Calculated properties

Crystal & System & Method & Remark & ΔEB(In 3d) with respect to the pristine-film In average [eV] \\
\hline
amorphous InGaZnO₄ (a-InGaZnO₄) & In atom (with a share of the trapped electrons; neighbours O at 2.10, 2.17, 2.31 and 2.33 Å; nearest metal Zn at 2.57 Å; 1.66 Å from the defect) at an O vacancy (charge 0; the missing O was bonded to 3 In and 1 Zn; nearest metals In at 1.7 Å, Zn at 1.7 Å, In at 2.3 Å, In at 2.6 Å and Ga at 3.6 Å) & HSE06 ΔSCF on r²SCAN geometries & not checked against measurements; a learned potential made the glass & -0.39 \\